MgGa2SeSTe2 in P1; HLE17; calculated band gap: 2.03 eV
scheelite SrWO4 in I41/a, +1.6% uniaxial strain along [110], other dimensions held; r2SCAN meta-GGA; mean distance to the nearest neighbour: 1.919 Å; shortest distance from Sr to its first shell of neighbours: 2.580 Å; longest distance from Sr to its first shell of neighbours: 2.668 Å
ClHfS₂Tl in P2₁/m, No. 11; HISS; volume: 26.9 Å³/atom
AsC₂SbTi₄ in P6̄m2, No. 187; LAK; density of states within about 0.2 eV of the Fermi level: 0.517 states/eV per atom